Simulation summary

Q: What does r²SCAN give for rhombohedral Os3Ba2RbO12 in #166?
A: The mean atoms-in-molecules (AIM) charge on Rb is 0.87 e, the mean atoms-in-molecules (AIM) charge on Ba is 1.68 e, the mean atoms-in-molecules (AIM) charge on Os is 2.63 e and the mean atoms-in-molecules (AIM) charge on O is -1.01 e.

Q: What does r²SCAN give for rhombohedral Au2SbSe in #166?
A: The mean atoms-in-molecules (AIM) charge on Au is -0.22 e, the mean atoms-in-molecules (AIM) charge on Sb is 0.75 e and the mean atoms-in-molecules (AIM) charge on Se is -0.31 e.

Task: estimate the r²SCAN result for orthorhombic AlGa5La2 in #38.
Answer: mean atoms-in-molecules (AIM) charge on La 1.38 e, mean atoms-in-molecules (AIM) charge on Ga -0.61 e and mean atoms-in-molecules (AIM) charge on Al 0.30 e

Task: estimate the r²SCAN result for tetragonal AlSrBa in #107.
Answer: mean atoms-in-molecules (AIM) charge on Ba 0.84 e, mean atoms-in-molecules (AIM) charge on Sr 1.01 e and mean atoms-in-molecules (AIM) charge on Al -1.85 e

Task: estimate the r2SCAN+rVV10 result for monoclinic Sn5Po6 in #12.
Answer: mean atoms-in-molecules (AIM) charge on Sn 0.50 e and mean atoms-in-molecules (AIM) charge on Po -0.41 e

Task: estimate the r²SCAN result for monoclinic Cu2Y3Si4 in #12.
Answer: mean atoms-in-molecules (AIM) charge on Y 1.70 e, mean atoms-in-molecules (AIM) charge on Cu -0.78 e and mean atoms-in-molecules (AIM) charge on Si -0.88 e

Task: estimate the r2SCAN+U result for rhombohedral ZnTiMoP3O12 in #161.
Answer: mean atoms-in-molecules (AIM) charge on Zn 1.48 e, mean atoms-in-molecules (AIM) charge on Ti 2.47 e, mean atoms-in-molecules (AIM) charge on Mo 2.13 e, mean atoms-in-molecules (AIM) charge on P 3.90 e and mean atoms-in-molecules (AIM) charge on O -1.48 e

Task: estimate the r2SCAN+U result for cubic ScMnBa2O6 in #225.
Answer: mean atoms-in-molecules (AIM) charge on Ba 1.57 e, mean atoms-in-molecules (AIM) charge on Mn 2.02 e, mean atoms-in-molecules (AIM) charge on Sc 2.07 e and mean atoms-in-molecules (AIM) charge on O -1.21 e